formula & symmetry & case & method & remark & ε(0) & measured \\
\hline
CsGaS$_2$ (cesium gallium sulfide) & R$\bar{3}$m & - & PBEsol & - & 18 & - \\
Ca$_2$HgF$_6$ (calcium mercury fluoride) & Immm & +2.4% (001) biaxial strain & PBEsol & - & 10 & - \\
Al$_5$P$_2$Sb$_2$As & P1 & - & r2SCAN & - & 11 & - \\
Ra$_4$SbP$_3$H$_4$ & R3m & - & r2SCAN & doubtful & 15 & - \\
Ba4Hf3TiO12 & Amm2 & - & r2SCAN & - & 35 & - \\
Cs$_3$RbAu$_2$P$_2$ (cesium rubidium gold phosphide) & Pm & - & r2SCAN & doubtful & 14 & - \\
Li2GeS3 & Cc & - & r2SCAN & - & 7 & - \\
rhombohedral InLuC3N6 & #146 & - & PBEsol & - & 9 & - \\
LaBiAl2O6 & R3 & +3% biaxial strain in the (0001) plane & r²SCAN+D4 & - & 70 & - \\
monoclinic TlK2RbBr4 & #10 & - & PBEsol & - & 8 & - \\
Li$_5$PS & P4/mmm & - & PBEsol & - & 15 & - \\
α-silicon nitride & - & (11$\bar{2}$0)-plane biaxial strain: +4.5%, cell clamped out of plane & r2SCAN & - & 8 & unstrained Si3N4 (α, P31c): static permittivity = 7.68 (CVD, at 35 GHz, density 3.15 g/cm3) \\